Simulation summary

solid Mo(C11H19N2)4 (C11H19N2 has SMILES CC(C)(C)c1cc(C(C)(C)C)[n-]n1), molecular crystal, space group C2/c, 2 formula units per primitive cell
functional: rev-vdW-DF2
mean r(Mo–N): 2.151 Å
shortest H···H contact between neighboring molecules: 2.09 Å
shortest intermolecular carbon–hydrogen contact distance: 2.77 Å
shortest C···C contact between neighboring molecules: 3.63 Å